Simulation summary

Task: estimate the r2SCAN+rVV10 result for one Ar atom in amorphous LaAlO3 (at one cell's bottleneck, in a ring of 1 Al, 4 La and 5 O atoms, centred 1.65 Å from the nearest atom of the undisturbed glass, closest contact Ar to O 2.60 Å, at the transition state) (remark: a learned potential made the glass; bonds of the glass change).
Answer: Bader charge of Ar -0.04 e, largest displacement of an atom of the glass 2.57 Å, strain energy of the glass 1.94 eV and strain energy that stays once the gas is removed 1.12 eV